formula	symmetry	system	functional	remark	result
Sc6Cu2Ga3Sn	I4mm	-	r2SCAN	-	formation energy -0.52 eV per atom
tetragonal tungsten bronze K2LaNb5O15	P4/mbm	under biaxial strain of -3.6% in the (001) plane	r2SCAN	-	strain normal to the (001) plane 1.432 %
MnPdSb4	P2/m	uudd state	PBEsol	-	density of states within about 0.4 eV of the Fermi level 0.480 states/eV per atom; largest spin moment on one atom 1.579 μB
hafnium indium carbide MAX phase	-	-1% uniaxial deformation along [1-100]	r2SCAN	-	mean transverse strain 0.203 %
Pd7Pb	Fm-3m	at a pressure of 8 GPa	r2SCAN	-	volume 15.2 Å³ per atom
CsGeO6I	P312	-	HSE06	-	calculated smallest direct gap 4.850 eV; hole mass (harmonic mean over directions) 2.297 m_e
Co2WSi3	P-4m2	-	r2SCAN	-	calculated band gap 0.26 eV
HfSi3C4	Amm2	-	LDA	-	electron effective mass 0.44 electron masses
SrBiFeTiO6	R3	-	TASK	not the ground state	magnetic moment 0.50 μB per atom
CuHg2InS4	Cm	-	r2SCAN	-	lattice constant a 15.09 Å; lattice constant b 4.039 Å; lattice constant c 6.959 Å; density 6.235 g/cm³; mean distance to the nearest neighbour 2.407 Å; β of the conventional cell 117.3 °
Mg2Ni2Si3	C2/m	at a pressure of 8 GPa	WC	-	calculated band gap 0.00 eV
LuHfZr2N4	P2/m	-	r2SCAN	-	volume 12.2 Å³ per atom
InGa5P6	Pmm2	-	GFN1-xTB (tight binding)	-	lowest optical phonon at the zone centre (negative if imaginary) 56.31 cm⁻¹
SrCrF4	I4/mcm	moments aligned ferromagnetically	PBEsol+SOC	-	magnetic moment 0.67 μB per atom
CaLiGe	P63/mmc	fixed CaZnGe cell	r2SCAN	-	mean distance to the nearest neighbour 2.712 Å; mean distance from the Li site to its 3 nearest neighbours 2.460 Å
RbBe4As2P	C2/m	-	SevenNet-0 (machine-learned potential)	-	volume 17.5 Å³ per atom